First-principles data

Ge(100)-(2×1), with one Cl on each dimer atom, etch step (*Ge)GeCl3 + *Ge-Cl → *Ge-*Ge + GeCl4(g), where the two that stay were already bonded before the step (GeCl4 leaving, with a neighbour's Cl; once the site has reacted with 2 HCl), 1.28 nm² cell | transition-state theory on rev-vdW-DF2//r2SCAN+rVV10 (remark: r2SCAN+rVV10 missed its lab check on barriers; includes the strain of a crowded layer) | log10 of the rate constant of crossing the barrier in s⁻¹ (25 °C) -2.8 | log10 of the rate constant of crossing the barrier in s⁻¹ (250 °C) 4.2 | log10 of the rate constant of crossing the barrier in s⁻¹ (600 °C) 7.9